Computed values

Ti3VO8 (P2/m) / HSE06 / calculated largest energy gap near the Fermi level: 2.457 eV / calculated HOMO-LUMO energy gap ΔE_HL: 2.457 eV / largest on-site spin moment: 0.871 μB
K₂MnCl₄Br₂ (I4/mmm), indium incorporated on the manganese sublattice, sublattice concentration 1/4 / r2SCAN (remark: doubtful: the moment doesn't fit the electron count, so bands are partly filled on this k-mesh) / calculated largest energy gap near the Fermi level: 0.959 eV / calculated HOMO-LUMO energy gap ΔE_HL: 0.000 eV
TlGaO₂ (Ima2), neutral interstitial argon atom, 32-atom supercell / HSE06 / calculated largest energy gap near the Fermi level: 2.666 eV / calculated HOMO-LUMO energy gap ΔE_HL: 2.666 eV
Mg₃Nb₆O₁₁ (P3̄m1), aluminum incorporated on the magnesium sublattice (6-fold site), sublattice concentration 1/6 / HSE06 / calculated largest energy gap near the Fermi level: 0.840 eV / calculated HOMO-LUMO energy gap ΔE_HL: 0.000 eV
BaCaC2O6 (P21/m) / GW (G0W0 from r2SCAN) / calculated largest energy gap near the Fermi level: 7.687 eV / calculated HOMO-LUMO energy gap ΔE_HL: 7.687 eV
hexagonal GeSb₄Te₇, silicon incorporated on the antimony sublattice (site 1 of 2), sublattice concentration 1/16 / mBEEF / calculated largest energy gap near the Fermi level: 0.207 eV / calculated HOMO-LUMO energy gap ΔE_HL: 0.000 eV; vs measured: GeSb4Te7 (amorphous): optical gap 0.5 eV (film, optical transmission)
GeBi4STe6 (P-3m1), Cl substituting for Te (site 3 of 3), 1 in 18 / HSE06 / calculated largest energy gap near the Fermi level: 0.743 eV / calculated HOMO-LUMO energy gap ΔE_HL: 0.000 eV
KNa₂ScBr₆ (R3), lanthanum incorporated on the scandium sublattice, sublattice concentration 1/4 / HISS / calculated largest energy gap near the Fermi level: 5.495 eV / calculated HOMO-LUMO energy gap ΔE_HL: 5.495 eV
orthorhombic YbF₃, bromine incorporated on the fluorine sublattice (2-fold site), sublattice concentration 1/24 / HSEsol (remark: doubtful: the result may owe much to the strain of another method's geometry; 4f levels left out) / calculated largest energy gap near the Fermi level: 6.065 eV / calculated HOMO-LUMO energy gap ΔE_HL: 6.065 eV
SrBi₂O₆ (P6₃/mcm) / sX-LDA / calculated largest energy gap near the Fermi level: 2.401 eV / calculated HOMO-LUMO energy gap ΔE_HL: 2.401 eV; vs measured: SrBi2O6 (P-31m): optical gap 2.0 eV (diffuse reflectance)
zinc-blende MgSe (F-43m) / vdW-DF-C09 / calculated largest energy gap near the Fermi level: 2.808 eV / calculated HOMO-LUMO energy gap ΔE_HL: 2.808 eV; vs measured: band gap 4.0 eV (zincblende)
ordered Rb₂Cd₀.₅Zn₀.₅Sn (C2/m), indium incorporated on the cadmium sublattice, 25% In doping / HSE06 / calculated largest energy gap near the Fermi level: 0.404 eV / calculated HOMO-LUMO energy gap ΔE_HL: 0.000 eV